Calculated properties

| formula | symmetry | system | theory | result |
|---|---|---|---|---|
| Ga4Ti2Ca (100) | I4/mmm, no. 139 | thickness t = 3.4 Å | r2SCAN | average nearest-neighbor distance ⟨dNN⟩ 2.601 angstrom; geometric slab thickness excluding atomic radii 2.653 angstrom; shortest interatomic distance 2.330 angstrom |
| TiZn3 | P63/mmc | (0001) surface, 10.7 Å film | r2SCAN | average nearest-neighbor distance ⟨dNN⟩ 2.641 angstrom; geometric slab thickness excluding atomic radii 8.697 angstrom; shortest interatomic distance 2.628 angstrom |
| BaAg2 | P6/mmm | (11-20) surface, 12.0 Å film | r2SCAN | average nearest-neighbor distance ⟨dNN⟩ 3.013 angstrom; geometric slab thickness excluding atomic radii 9.639 angstrom; shortest interatomic distance 2.775 angstrom |
| CuAu2 (010) | Pnma, no. 62 | thickness t = 4.0 Å | PBEsol | average nearest-neighbor distance ⟨dNN⟩ 2.605 angstrom; geometric slab thickness excluding atomic radii 2.094 angstrom; shortest interatomic distance 2.566 angstrom |
| ZnAgPdBa | - | slab cut parallel to the (11-20) plane, ≈9 Å thick, Ag → Cu substitution at the outermost Ag sites | PBEsol | average nearest-neighbor distance ⟨dNN⟩ 2.695 angstrom; thickness d from the bottommost to the topmost atom 7.071 angstrom; distance from a substituent to the closest unsubstituted atom of the slab 2.489 angstrom |
| Ca2AuGa | Fm-3m | (110) surface, 7.6 Å film | r2SCAN | average nearest-neighbor distance ⟨dNN⟩ 3.067 angstrom; geometric slab thickness excluding atomic radii 5.206 angstrom; shortest interatomic distance 2.922 angstrom |
| AlPt2Mg (100) | I4/mmm, no. 139 | thickness t = 10.2 Å | r2SCAN | average nearest-neighbor distance ⟨dNN⟩ 2.642 angstrom; geometric slab thickness excluding atomic radii 8.764 angstrom; shortest interatomic distance 2.557 angstrom |
| Ti5GeSb2 (101) | I4/mcm, no. 140 | thickness t = 4.6 Å | r2SCAN | average nearest-neighbor distance ⟨dNN⟩ 2.657 angstrom; geometric slab thickness excluding atomic radii 3.353 angstrom; shortest interatomic distance 2.569 angstrom |
| NbZrSb (001) | I4/mmm, no. 139 | thickness t = 14.9 Å | r2SCAN | average nearest-neighbor distance ⟨dNN⟩ 2.918 angstrom; geometric slab thickness excluding atomic radii 12.00 angstrom; shortest interatomic distance 2.911 angstrom |
| Co6TaTi5 | - | slab cut parallel to the (010) plane, ~12 Å slab cut parallel to {110} of the cubic parent structure, with Ir occupying the outermost Co sites | PBEsol | average nearest-neighbor distance ⟨dNN⟩ 2.552 angstrom; thickness d from the bottommost to the topmost atom 11.01 angstrom; distance from a substituent to the closest unsubstituted atom of the slab 2.541 angstrom |
| BaSc2As2 | I4/mmm | (101) surface, 12.5 Å film | r2SCAN | average nearest-neighbor distance ⟨dNN⟩ 2.841 angstrom; geometric slab thickness excluding atomic radii 11.33 angstrom; shortest interatomic distance 2.621 angstrom |
| In4Cu2Sr3 (110) | C2/m, no. 12 | thickness t = 4.3 Å | r2SCAN | average nearest-neighbor distance ⟨dNN⟩ 2.714 angstrom; geometric slab thickness excluding atomic radii 2.742 angstrom; shortest interatomic distance 2.556 angstrom |
| Zn2BeMgO4 (100) | I-42m, no. 121 | thickness t = 11.0 Å | r2SCAN | average nearest-neighbor distance ⟨dNN⟩ 1.766 angstrom; geometric slab thickness excluding atomic radii 10.57 angstrom; shortest interatomic distance 1.592 angstrom |
| Y2CuAl3 | P63/mmc | (10-10) surface, 9.5 Å film | r2SCAN | average nearest-neighbor distance ⟨dNN⟩ 2.831 angstrom; geometric slab thickness excluding atomic radii 8.120 angstrom; shortest interatomic distance 2.649 angstrom |
| ordered Hf0.5Zr0.5Sb0.5As0.5 (11-20) | P-6m2, no. 187 | thickness t = 9.7 Å | r2SCAN | average nearest-neighbor distance ⟨dNN⟩ 2.659 angstrom; geometric slab thickness excluding atomic radii 8.393 angstrom; shortest interatomic distance 2.542 angstrom |
| SnAu9 (100) | C2/m, no. 12 | thickness t = 4.7 Å | PBEsol | average nearest-neighbor distance ⟨dNN⟩ 2.755 angstrom; geometric slab thickness excluding atomic radii 2.932 angstrom; shortest interatomic distance 2.725 angstrom |